{"formula": "Cs₄BeP₂", "sg": "R3̄m", "xc": "LDA", "bulk modulus B0 [GPa]": 18}
{"formula": "rock-salt LuS", "sg": "Fm-3m", "case": "Cl substituting for S, 6.25% Cl", "xc": "PBEsol", "remark": "doubtful: the k-mesh, or the interpolation on it, may be too coarse", "N(E) within ~0.4 eV of EF [states/eV per atom]": 0.434}